formula	system	functional	remark	result
bare (0001) face of ruthenium	reaction Hf(NMe2)4 → C8H23HfN4* + H* (by C-H scission; Hf(NMe2)4 = tetrakis(dimethylamido)hafnium) at a full inhibitor layer of hexamethyldisilazane (bound by SiMe3(NHSiMe3) → Si2C6H18N* + ½ H2; 1.9 per nm²), 1.57 nm² cell	optB88-vdW//r²SCAN+rVV10	not checked against measurements; other bonds change too	transition-state energy relative to the separated reactants 0.11 eV; transition-state energy relative to the adsorbed state 0.94 eV; transition-state energy difference between the inhibited and uninhibited surfaces (inhibited − uninhibited, each at its best site) 2.84 eV; reaction energy with the products still adsorbed, referenced to the separated reactants -0.68 eV
OH-terminated amorphous Al₂O₃ (7.2 OH nm⁻²)	reaction MoCl5 → MoCl4* + Cl* at a full inhibitor layer of ethanol (bound by EtOH + OH* → C2H5O* + H2O; 5.4 per nm²), less one molecule per cell,, 1.11 nm² cell	rev-vdW-DF2//r²SCAN+rVV10	not checked against measurements; from a constrained structure, not a true saddle; one patch of a glass that a learned potential made; the slab has a lower form; the true top may be higher	transition-state energy relative to the separated reactants 1.25 eV; transition-state energy relative to the adsorbed state 2.05 eV; transition-state energy difference between the inhibited and uninhibited surfaces (inhibited − uninhibited, each at its best site) 2.66 eV
amorphous CaMgSi2O6	reaction Mg-O + H2O → Mg-OH + H-O of one molecule with one Mg-O bond, at one 2.01 Å bond picked as typical, with the attacked Mg bonded to 6 O, and the leaving O to 1 Si, 2 Mg and 1 Ca at angles of 100°, 110° and 126° to the bond	PBE0-D3(BJ) on r²SCAN+rVV10 geometries	barely checked against measurements; a learned potential made the glass; other bonds change too; probably about 0.2 eV too low, to judge by coupled cluster on molecules; the search is unsure in glasses with a metal; the attacked bond doesn't fully break	energy of the transition state with respect to the separated reactants (free molecule and glass) 1.07 eV
hydrogenated a-SiCN containing 39 atom % H (Si₃₆N₂₂C₂₈H₅₄ supercell)	reaction Si-C + HBr → Si-Br + H-C of one molecule with one Si-C bond, lowest found in a search over such bonds	rev-vdW-DF2 on r²SCAN+rVV10 geometries	barely checked against measurements; the glass is a bond-switching model; probably about 0.2 eV too low, to judge by coupled cluster on molecules; the molecule may have easier ways to react	energy of the transition state with respect to the separated reactants (free molecule and glass) -0.19 eV
OH-terminated amorphous HfO₂ (6.7 OH nm⁻²)	reaction O-H* + Hf(MeCp)2Me(OMe) → O-Hf(MeCp)2(OMe)* + CH4 (Hf(MeCp)2Me(OMe) = methoxo(methyl)bis(methylcyclopentadienyl)hafnium) at a full inhibitor layer of butylphosphonic acid (bound by BuPO3H2 + OH* → PC4H10O3* + H2O; 3.3 per nm²), less one molecule per cell,, 1.19 nm² cell	ωB97M-V//r²SCAN+rVV10	not checked against measurements; an unconfirmed saddle; one patch of a glass that a learned potential made	transition-state energy relative to the separated reactants -0.33 eV; transition-state energy relative to the adsorbed state 0.92 eV; transition-state energy difference between the inhibited and uninhibited surfaces (inhibited − uninhibited, each at its best site) 0.16 eV
OH-terminated amorphous SiO₂ (4.1 OH nm⁻²)	reaction O-H* + MoO2Cl2 → O-MoO2Cl* + HCl at a full inhibitor layer of (dimethylamino)trimethylsilane (bound by SiMe3(NMe2) + H* → SiC3H9* + C2H7N; 2.8 per nm²), 1.45 nm² cell	ωB97M-V//r²SCAN+rVV10	not checked against measurements; one patch of a glass that a learned potential made; the slab has a lower form	transition-state energy relative to the separated reactants 0.68 eV; transition-state energy relative to the adsorbed state 1.16 eV; reaction energy with the products still adsorbed, referenced to the separated reactants -0.06 eV; overall energy change of reaction from isolated reactants to isolated products 0.13 eV
Cu2O(100) with 5.6 bridging OH per nm² (a model of copper's native oxide)	reaction O-H* + MoO2Br2 → O-MoOBr2(OH)*, 1.43 nm² cell	optB88-vdW//r²SCAN+rVV10	r2SCAN+rVV10 missed its lab check on barriers	transition-state energy relative to the separated reactants -0.02 eV
amorphous Si₃N₄ with surface densities of 4.3 NH₂ and 4.3 NH per nm²	reaction N-H* + RuCpEt(CO)2 → N-RuEt(CO)2* + CpH (RuCpEt(CO)2 = dicarbonyl(cyclopentadienyl)(ethyl)ruthenium) at a full inhibitor layer of acetic acid (bound by AcOH + NH2* → C2H3O2* + NH3; 4.3 per nm²), less one molecule per cell,, 1.16 nm² cell	rev-vdW-DF2//r²SCAN+rVV10	not checked against measurements; its edge-sharing tetrahedra may be unusually reactive; one patch of a glass that a learned potential made; the slab has a lower form	transition-state energy relative to the separated reactants 1.77 eV; transition-state energy relative to the adsorbed state 2.50 eV; transition-state energy difference between the inhibited and uninhibited surfaces (inhibited − uninhibited, each at its best site) 0.89 eV; reaction energy with the products still adsorbed, referenced to the separated reactants 1.28 eV; overall energy change of reaction from isolated reactants to isolated products 1.51 eV
amorphous SiOCN with 11 at.% H (Si₄₀O₄₀N₁₈C₁₀H₁₄ model)	reaction Si-N + HF → Si-F + H-N of one molecule with one Si-N bond, mean over 2 typical bonds	rev-vdW-DF2 on r²SCAN+rVV10 geometries	barely checked against measurements; the glass is a bond-switching model; probably about 0.2 eV too low, to judge by coupled cluster on molecules; the molecule may have easier ways to react; at some sites the attacked bond doesn't fully break	energy of the transition state with respect to the separated reactants (free molecule and glass) 1.05 eV; barrier to reaction from the molecule's energetically most favourable state beside the bond 1.31 eV
bare (110) face of tungsten	reaction Zr(NMe2)4 → C8H23N4Zr* + H* (by C-H scission; Zr(NMe2)4 = tetrakis(dimethylamido)zirconium) at a full inhibitor layer of (dimethylamino)trimethylsilane (bound by SiMe3(NMe2) → SiC5H14N* + ½ H2; 2.0 per nm²), less one molecule per cell,, 1.48 nm² cell	rev-vdW-DF2//r²SCAN+rVV10	not checked against measurements; other bonds change too	transition-state energy relative to the separated reactants -1.31 eV; transition-state energy relative to the adsorbed state 0.49 eV; transition-state energy difference between the inhibited and uninhibited surfaces (inhibited − uninhibited, each at its best site) 1.89 eV; reaction energy with the products still adsorbed, referenced to the separated reactants -2.50 eV
OH-terminated amorphous TiO₂ (4.1 OH nm⁻²)	reaction [C2H5O]* + MoCl5 → Cl* + [C2H5O]MoCl4 at a full inhibitor layer of ethanol (bound by EtOH + OH* → C2H5O* + H2O; 4.1 per nm²), less one molecule per cell,, 1.46 nm² cell	HSE06-D3(BJ)//r²SCAN+rVV10	not checked against measurements; from a constrained structure, not a true saddle; one patch of a glass that a learned potential made; the products lie above the transition state	transition-state energy relative to the separated reactants -1.08 eV
bare (111) face of copper	reaction [C6H4N3]* + Hf(NMe2)4 → NMe2* + [C6H4N3]Hf(NMe2)3* (Hf(NMe2)4 = tetrakis(dimethylamido)hafnium) at a full inhibitor layer of benzotriazole (bound by benzotriazole → C6H4N3* + ½ H2; 4.7 per nm²), 1.48 nm² cell	rev-vdW-DF2//r²SCAN+rVV10	not checked against measurements; a structure isn't fully relaxed; from a constrained structure, not a true saddle	transition-state energy relative to the separated reactants 4.91 eV; transition-state energy relative to the adsorbed state 5.50 eV